Simulation summary

* W3SiC4 (P-43m): PET-OMat-S (machine-learned potential) transverse acoustic velocity v<sub>T</sub> in polycrystalline form 2.070 km/s, Debye temperature from elastic constants 301.5 K
* PbCdSnTe2Se (Cm): PET-OMat-S (machine-learned potential) transverse acoustic velocity v<sub>T</sub> in polycrystalline form 1.399 km/s, Debye temperature from elastic constants 147.1 K
* tetragonal Ti<sub>2</sub>Ba<sub>2</sub>S<sub>5</sub>O (No. 139): DFT (PBEsol) transverse acoustic velocity v<sub>T</sub> in polycrystalline form 3.281 km/s, Debye temperature from elastic constants 400.5 K
* rhombohedral GaAlLu<sub>6</sub>O<sub>12</sub> (No. 148): r2SCAN meta-GGA transverse acoustic velocity v<sub>T</sub> in polycrystalline form 2.946 km/s, Debye temperature from elastic constants 422.1 K
* cubic Cd<sub>4</sub>Te<sub>3</sub>Se (No. 215): bond-order (force field) transverse acoustic velocity v<sub>T</sub> in polycrystalline form 1.739 km/s, Debye temperature from elastic constants 181.8 K
* trigonal Ta<sub>3</sub>Cr<sub>2</sub>VC<sub>6</sub> (No. 143): PET-OMat-S (machine-learned potential) transverse acoustic velocity v<sub>T</sub> in polycrystalline form 3.248 km/s, Debye temperature from elastic constants 492.1 K
* BeZn5O6 (P31m): MACE-MPA-0 (machine-learned potential) transverse acoustic velocity v<sub>T</sub> in polycrystalline form 3.075 km/s, Debye temperature from elastic constants 457.1 K
* Ga2AlInS6 (R3): PET-MAD-S 1.6 (machine-learned potential) transverse acoustic velocity v<sub>T</sub> in polycrystalline form 2.742 km/s, Debye temperature from elastic constants 344.6 K
* orthorhombic InScYN<sub>3</sub> (No. 44): DFT (PBE) transverse acoustic velocity v<sub>T</sub> in polycrystalline form 3.961 km/s, Debye temperature from elastic constants 555.4 K
* HfZrTi6N8 (Amm2): GFN1-xTB (tight binding) transverse acoustic velocity v<sub>T</sub> in polycrystalline form 3.906 km/s, Debye temperature from elastic constants 614.8 K
* ScInGa2O6 (R3): MACE-MPA-0+D3(BJ) (machine-learned potential) transverse acoustic velocity v<sub>T</sub> in polycrystalline form 3.518 km/s, Debye temperature from elastic constants 526.9 K
* SiGe7 (P-43m): MACE-MPA-0 (machine-learned potential) transverse acoustic velocity v<sub>T</sub> in polycrystalline form 2.981 km/s, Debye temperature from elastic constants 347.3 K